Computed values

diamond cubic silicon [Fd-3m], complex formed by a bismuth substitutional and a gold substitutional, charge -1, spin 1/2, about C1 symmetry, nucleus: Si with 4 Si at 2.36 to 2.37 Å, 3.81 Å from the atom with the most spin, mean of 2 alike by PBEsol on HSE06 geometries -> Voronoi spin population of the atom 0.028 electrons
4H-silicon carbide, silver substitutional on silicon, 4H polytype, charge -2, spin 1/2, on the hexagonal site of Si, about C1 symmetry, nucleus: Si with 4 C at 1.84 to 1.90 Å, 1.84 Å from the atom with the most spin by r2SCAN on HSE06 geometries -> Voronoi spin population of the atom 0.013 electrons
ferroelectric orthorhombic hafnia, titanium substitutional on hafnium, charge +1, spin 1/2, about C1 symmetry, nucleus: Hf with 7 O at 2.09 to 2.23 Å, 2.13 Å from the atom with the most spin by r2SCAN on HSE06 geometries (remark: a lower, rearranged state exists; the electron may be partly the host's own) -> Voronoi spin population of the atom -0.008 electrons